Simulation summary

Crystal; Space group; Case; Functional; Remark; Pairwise interaction energy ΔE_int (positive = repulsive) [eV]
Ti2Ir13Rh; Cm; close pair; PET-MAD-S 1.6 (machine-learned potential); -; -0.005
Ni8PtSi3; P1; close pair; GAM; doubtful: it includes the strain energy of another functional's geometry; 0.212
Nb12Al13Co; Cm; close pair; HSE06 hybrid DFT; doubtful: it includes the strain energy of another functional's geometry; 1.277
Cs6Pt3CP5; P1; middle pair; B3LYP; doubtful: it includes the strain energy of another functional's geometry; -0.454
Ga7HgP4As4; P1; close pair; DFT (PBEsol); -; -0.139
ZrW6B7; C2/c; far pair; r2SCAN+SOC; doubtful: it includes the strain energy of another functional's geometry; 0.017
MgCd5Zn6S9Se3; Cm; far pair; PET-OMAD-S (machine-learned potential); -; 0.201
Be6Cd2Zn4Te11Br; Cm; close pair; r2SCAN+D4; doubtful: it includes the strain energy of another functional's geometry; -0.809